## rhombohedral Sc2O3 (space group #167), external pressure of 4 GPa
PBEsol results
remark: doubtful
directionally averaged hole effective mass (harmonic mean): 1.318 m_e

## trigonal Sn5Ge7Si4 (space group #156)
rSCAN results
formation energy per atom: 0.13 eV/atom

## monoclinic Hg2ZnTe3 (space group #5)
PBEsol results
unit-cell parameter a: 7.438 Å
length of lattice vector b: 4.572 Å
lattice parameter c: 10.04 Å
calculated density: 8.270 g/cm3
average nearest-neighbor distance ⟨dNN⟩: 2.682 Å
lattice parameter β (conventional cell): 92.48 °

## orthorhombic RbNa5S6 (space group #38), under biaxial strain of +1.5% in the (010) plane
WC results
directionally averaged hole effective mass (harmonic mean): 1.252 m_e
total energy per atom referenced to zero strain: 1.381 meV/atom
average in-plane stress (σxx + σyy)/2 (tensile > 0): 0.588 GPa

## orthorhombic Zr2CSi (space group #59), external pressure of 4.5 GPa
LDA results
near-Fermi-level density of states (DOS, window half-width ≈ 0.2 eV): 0.266 states/eV per atom

## trigonal Zr4Al2CN (space group #162)
PET-OMat-S (machine-learned potential) results
B0: 124 GPa

## orthorhombic RuCoIrPtSi8 (space group #25), under biaxial strain of -2.4% in the (001) plane
PBEsol results
distance from Pt to its farthest first-shell neighbor: 2.520 Å

## trigonal Al3NPAs (space group #156), under biaxial strain of +2% in the (0001) plane
r2SCAN results
calculated electronic band gap: 0.00 eV

## CdMn2GeO5 (space group P4/nmm)
PBE+U results
net magnetic moment μ: 0.00 μB/atom

## Si-I
PBEsol results
unit-cell parameter a: 5.432 Å
calculated density: 2.328 g/cm3
average nearest-neighbor distance ⟨dNN⟩: 2.352 Å
measured: a = 5.431 Å (diamond cubic, 300 K), density = 2.33 g/cm³ (diamond type)

## cubic perovskite CsCdF3
PET-OMat-S (machine-learned potential) results
cell volume per atom: 19.0 A^3/atom

## orthorhombic TaNbSb2 (space group #44)
MACE-MPA-0 (machine-learned potential) results
formation energy per atom: -0.01 eV/atom

## cubic MgZnO2 (space group #227)
r2SCAN results
cell volume per atom: 9.5 A^3/atom

## MoFe (space group P4/mmm)
LDA results
near-Fermi-level density of states (DOS, window half-width ≈ 0.2 eV): 0.940 states/eV per atom
spin polarization around the Fermi energy: 1.65 %
maximum local spin moment: 2.473 Bohr magnetons

## Zn2InAl3O8 (space group R-3m)
PBEsol results
directionally averaged hole effective mass (harmonic mean): 1.746 m_e

## orthorhombic TiTaNb2Ru4 (space group #38)
MACE-MPA-0 (machine-learned potential) results
formation energy per atom: -0.38 eV/atom